Calculated properties

compound & space group & case & method & remark & result & experiment \\
\hline
CaInGe & P3m1, no. 156 & - & r2SCAN & - & resistivity from phonons at 300 K (along c) 64.66 μΩ cm; electron-phonon coupling constant λ 1.052; electrons' mean free path at 300 K 3.756 nm & - \\
Ta$_2$Ru$_2$NiCo$_3$ & C2/m, no. 12 & - & HISS+SOC & - & calculated band gap 0.00 eV & - \\
Ta$_2$W$_2$Ru & I4/mmm, no. 139 & - & PBEsol & - & bulk modulus 282 GPa & - \\
In2B6N5P3 & P3m1 & - & HLE17 & - & density of states within about 0.4 eV of the Fermi level 0.053 states/eV per atom & - \\
Ti$_2$Ag & I4/mmm, no. 139 & -1% uniaxial strain along [100] & GAM & - & volume 17.7 Å³/atom & - \\
In$_3$Al$_3$PSb$_5$ & P3m1, no. 156 & - & PBEsol & - & elastic constant C44 19.99 GPa; Poisson's ratio (Hill average) 0.295; Vickers hardness (empirical estimate) 3.648 GPa; longitudinal speed of sound in a polycrystal 4.130 km/s; transverse speed of sound in a polycrystal 2.228 km/s; elastic Debye temperature 237.5 K & - \\
B1 BaO & - & +1.5% shear strain between [001] and [110] & LDA & - & calculated band gap 1.71 eV & unstrained BaO (cubic, Fm-3m): band gap 3.8 eV (300 K) \\
L12 TiIr$_3$ & - & +1% biaxial strain in the (111) plane & HSE06 & without LO-TO splitting & top optical phonon 205 cm-1 & - \\
Sc$_2$NbB$_6$ & P6/mmm, no. 191 & - & PET-OMAD-S (machine-learned potential) & - & elastic constant C44 208.2 GPa; Poisson's ratio (Hill average) 0.124; longitudinal speed of sound in a polycrystal 9.864 km/s; transverse speed of sound in a polycrystal 6.462 km/s; elastic Debye temperature 997.8 K & - \\
CaY$_2$Cu$_2$Au & I4mm, no. 107 & - & PBEsol & - & lowest optical phonon at the zone centre (negative if imaginary) 32.65 cm⁻¹ & - \\
ScIn$_2$Ga$_2$N$_5$ & R3m, no. 160 & - & MACE-MPA-0 (machine-learned potential) & without LO-TO splitting & top optical phonon 643 cm-1 & - \\
BiSCl & P3m1, no. 156 & - & HSE06+D3 & - & lowest optical phonon at the zone centre (negative if imaginary) 95.51 cm⁻¹ & - \\
HgZn$_4$Se$_4$Te & Imm2, no. 44 & - & r2SCAN & doubtful & hole mass (harmonic mean over directions) 0.513 m_e & - \\
Sr$_2$As$_2$O$_2$S$_3$ & C2/m, no. 12 & - & MACE-MPA-0+D3(BJ) (machine-learned potential) & - & energy of formation -1.61 eV/atom & - \\
SrPdAg4 & F-43m & - & HSE06 & - & energy of formation -0.21 eV/atom & - \\
BaSc2Ag3 & P4/mmm & - & PET-OMat-S (machine-learned potential) & - & lowest optical phonon at the zone centre (negative if imaginary) 49.71 cm⁻¹ & - \\